InAlBi₂ in P4̄m2, +2.4% (001) biaxial strain | GGA-PBE | lattice strain perpendicular to the (001) planes: -2.622 %
stannite Cu₂ZnSnSe₄, -1.6% (001) biaxial strain | GGA-PBEsol | lattice strain perpendicular to the (001) planes: 2.043 %
K₃BiNb₂O₉ in P4mm, +1.2% (001) biaxial strain | GGA-PBE | lattice strain perpendicular to the (001) planes: -0.239 %
GeSi₅N₈ in I4̄, +3% (001) biaxial strain | GGA-PBE | lattice strain perpendicular to the (001) planes: -3.047 %
Sr₂TiSnO₆ in P4mm, +0.75% (001) biaxial strain | DFT-LDA | lattice strain perpendicular to the (001) planes: -0.540 %
CuGaI4 in I-4, +2.25% biaxial strain in the (001) plane | GGA-PBEsol | lattice strain perpendicular to the (001) planes: -1.910 %
Ni₃Al₅ in P4/mmm, -1% (001) biaxial strain | GGA-PBEsol | lattice strain perpendicular to the (001) planes: 1.530 %
Na₃AsSe₄ in P4̄2₁c, +1.5% (001) biaxial strain | GGA-PBEsol | lattice strain perpendicular to the (001) planes: -1.233 %
FeCl₂ in P4₂/mnm, -0.8% (001) biaxial strain | GGA-PBE (remark: not the ground state) | lattice strain perpendicular to the (001) planes: 0.710 %
Ga₄SbAs₂P in P4̄2m, +3% (001) biaxial strain | GGA-PBE | lattice strain perpendicular to the (001) planes: -2.574 %
chalcopyrite CuInS₂ in I4̄2d, +1% (001) biaxial strain | GGA-PBE | lattice strain perpendicular to the (001) planes: -1.288 %
HfZr₂TiO₈ in P4̄2m, +0.75% (001) biaxial strain | GGA-PBE | lattice strain perpendicular to the (001) planes: -0.564 %